At the HSE06 hybrid DFT level, interstitial O near the interface of amorphous SiO2 on amorphous InGaZnO4 (5.7 Å into the amorphous InGaZnO4 from interface 1, bonded to 1 In + 1 O + 1 Zn at charge +2, bonded to 2 Ga + 1 In + 1 Zn at charge -2) (remark: one site in one model; a metastable level; the defect moves or rebonds away from this site; its depth differs with its charge; this method missed its lab check; includes rebonding) shows a vertical trap level ET − EV(a-InGaZnO4) for charge +1 → 0 of 3.15 eV, a relaxation energy after the vertical transition from charge +1 to 0 of 2.03 eV and a mass-weighted displacement ΔQ between charge states +1 and 0 of 19.7 amu^½ Å.
At the HSE06 hybrid DFT level, O_i near the a-HfO2/a-InGaZnO4 interface (1.1 Å into the amorphous HfO2 from interface 2, bonded to 1 Hf + 1 O + 1 Zn at charge +2, bonded to 3 Hf at charge -2) (remark: one site in one model; a metastable level; the glass itself may hold the carrier; its depth differs with its charge; this method missed its lab check; includes rebonding) shows a vertical trap level ET − EV(a-InGaZnO4) for charge +1 → 0 of 2.74 eV, a relaxation energy after the vertical transition from charge +1 to 0 of 1.96 eV and a mass-weighted displacement ΔQ between charge states +1 and 0 of 18.3 amu^½ Å.